[PBE] copper iron selenide (CuFeSe2) (#156), (0001)-plane biaxial strain: +1.5%, cell clamped out of plane: mean density of states in a window of roughly ±0.2 eV centred on EF = 1.072 states/eV per atom, mean Fermi speed = 1.785 10⁵ m/s, spin polarization near the Fermi level = -39.42 %, maximum local spin moment = 3.257 μ_B, E(ε) − E(0) = 3.308 meV/atom, mean in-plane normal stress in the tension-positive convention = 1.550 GPa
[r2SCAN] NbNiPt (#44): mean density of states in a window of roughly ±0.2 eV centred on EF = 0.664 states/eV per atom, mean Fermi speed = 4.720 10⁵ m/s
[r2SCAN+rVV10] cadmium telluride (CdTe) (#194): mean density of states in a window of roughly ±0.2 eV centred on EF = 0.151 states/eV per atom, mean Fermi speed = 4.619 10⁵ m/s
[revPBE] C4TiVZr2 (#47): mean density of states in a window of roughly ±0.2 eV centred on EF = 0.317 states/eV per atom
[r2SCAN] Ga2La (#191): mean density of states in a window of roughly ±0.2 eV centred on EF = 0.461 states/eV per atom, mean Fermi speed = 5.212 10⁵ m/s
[r2SCAN] C2GeSi5 (#25): mean density of states in a window of roughly ±0.2 eV centred on EF = 0.043 states/eV per atom
[LDA] titanium nitride (TiN), -3% equibiaxial strain in (001): mean density of states in a window of roughly ±0.2 eV centred on EF = 0.363 states/eV per atom, mean Fermi speed = 7.879 10⁵ m/s, E(ε) − E(0) = 44.84 meV/atom, mean in-plane normal stress in the tension-positive convention = -28.32 GPa
[PBE+D3(BJ)] monoclinic tantalum ditelluride (#12), (001)-plane biaxial strain: +2.4%, cell clamped out of plane: mean density of states in a window of roughly ±0.2 eV centred on EF = 0.405 states/eV per atom, E(ε) − E(0) = 10.68 meV/atom, mean in-plane normal stress in the tension-positive convention = 2.591 GPa
[vdW-DF-cx] NiCu2Al (R-3m), +2.25% uniaxial strain along [0001], other dimensions held: mean density of states in a window of roughly ±0.2 eV centred on EF = 0.619 states/eV per atom, mean Fermi speed = 4.421 10⁵ m/s, E(ε) − E(0) = 4.996 meV/atom, uniaxial stress (tension positive) = 5.612 GPa
[optB88-vdW] CHf2Si (#166): mean density of states in a window of roughly ±0.2 eV centred on EF = 0.365 states/eV per atom
[r2SCAN] LuNi2Si2 (#139), -1% equibiaxial strain in (001): mean density of states in a window of roughly ±0.2 eV centred on EF = 0.597 states/eV per atom, E(ε) − E(0) = 2.288 meV/atom, mean in-plane normal stress in the tension-positive convention = -2.293 GPa
[PBEsol] BaCrSb2 (#139), -0.8% uniaxial strain parallel to [001]: mean density of states in a window of roughly ±0.2 eV centred on EF = 0.759 states/eV per atom, maximum local spin moment = 3.094 μ_B, E(ε) − E(0) = 0.254 meV/atom, uniaxial stress (tension positive) = -0.286 GPa
[PW91] Ir2TiZn (#225), (111)-plane biaxial strain: -2.4%, cell clamped out of plane (remark: doubtful): mean density of states in a window of roughly ±0.2 eV centred on EF = 0.095 states/eV per atom
[revTPSS] Ru3Cu4Al3 (Pm), at 2.5 GPa: mean density of states in a window of roughly ±0.2 eV centred on EF = 0.529 states/eV per atom
[PBE] C3Nb2Ta (#164), uniaxial [0001] strain of +3.6%, laterally clamped: mean density of states in a window of roughly ±0.2 eV centred on EF = 0.356 states/eV per atom, E(ε) − E(0) = 23.29 meV/atom, uniaxial stress (tension positive) = 18.00 GPa
[MS2] BiSbSe3 (#71): mean density of states in a window of roughly ±0.2 eV centred on EF = 0.445 states/eV per atom